First-principles data

Calculations on cubic BiBa<sub>3</sub>O (Pm-3m) (+1% equibiaxial strain in (111)) with WC yield a density of states N(E) averaged over approximately E<sub>F</sub> ± 0.2 eV of 0.481 states/eV per atom, an E<sub>strained</sub> − E<sub>unstrained</sub> of 1.576 meV per atom and a mean in-plane stress (negative in compression) of 0.768 GPa. With mBJ, we obtain for rock-salt ZnO (Fm-3m) (-0.5% uniaxial strain along [111]) (remark: doubtful) a hole effective mass (harmonic mean over directions) of 0.953 mₑ. In the lab, unstrained ZnO (wurtzite, P63mc) shows a hole mass of 0.59 m_e (single value). Calculations on rhombohedral Cu<sub>4</sub>MgP<sub>2</sub> (R-3m) with r²SCAN yield a mean atomic volume of 13.6 Å³ per atom. With LDA, we obtain for rhombohedral Al<sub>4</sub>Ag (R-3m) (-3.6% [1-100] uniaxial strain) a density of states N(E) averaged over approximately E<sub>F</sub> ± 0.2 eV of 0.311 states/eV per atom. With r2SCAN+SOC, we obtain for hexagonal PtRh<sub>5</sub> (P-62m) (keeping the Pd<sub>5</sub>Pt lattice) a theoretical E<sub>gap</sub> of 0.00 eV. With WC, we obtain for trigonal Pb<sub>4</sub>Hg<sub>2</sub>SeTe<sub>5</sub> (P3m1) a ΔH<sub>f</sub> of -0.14 eV per atom. Calculations on MgYRh2Si2 (P-3m1) with HSE06 yield an elastic tensor component C<sub>33</sub> of 179.1 GPa, an elastic tensor component C<sub>44</sub> of 65.88 GPa, a Poisson's ratio (Hill) of 0.267, a longitudinal sound velocity v<sub>l</sub> (polycrystalline) of 5.837 km/s, a polycrystalline transverse sound velocity of 3.292 km/s and a Debye temperature (elastic) of 427.0 K. With r²SCAN, we obtain for tetragonal Pt<sub>2</sub>FeTa (I4/mmm) (spin-parallel state) a spin polarization near E<sub>F</sub> of -48.57 % and a maximum spin magnetic moment on a single atom of 2.859 Bohr magnetons. Calculations on MgZnSn2P4O16 (C2/m) (+1.5% biaxial strain in the (001) plane) with MACE-MPA-0 (machine-learned potential) yield an E<sub>strained</sub> − E<sub>unstrained</sub> of 4.035 meV per atom and a mean in-plane stress (negative in compression) of 3.432 GPa. Calculations on hexagonal AlLiO<sub>2</sub> (P6<sub>3</sub>/mmc) with GLLB-SC yield a m<sub>e</sub>* of 0.56 mₑ. With PBEsol, we obtain for orthorhombic FeLuSi (Cmcm) a magnetization M of 0.26 μB/atom. With LDA, we obtain for rhombohedral Y<sub>4</sub>SeS<sub>2</sub> (R-3m) (remark: doubtful: it includes the strain energy of another functional's geometry) a ΔH<sub>f</sub> of -1.82 eV per atom.